Calculated properties

r2SCAN+rVV10 predicts that RbKHgSe in F4̄3m has an energy separation between the two highest valence bands of 0.37 eV. r2SCAN+rVV10 gives NaTlCaBr₄ in Imma an energy separation between the two highest valence bands of 0.00 eV. r2SCAN predicts that Na₅CuAs₂ in P6₃/mmc has an energy separation between the two highest valence bands of 0.00 eV. r2SCAN predicts that Tl₃Zn₂F₇ in I4/mmm has an energy separation between the two highest valence bands of 0.10 eV. r2SCAN+rVV10 gives CsK3Tl2Cl6 in C2/m an energy separation between the two highest valence bands of 0.00 eV. r2SCAN predicts that SrCa2PdO5 in Immm has an energy separation between the two highest valence bands of 0.11 eV. r2SCAN gives Ca2HgPb in Fm-3m an energy separation between the two highest valence bands of 0.75 eV. r2SCAN gives Zn2PN3 in Cmc21 an energy separation between the two highest valence bands of 0.61 eV.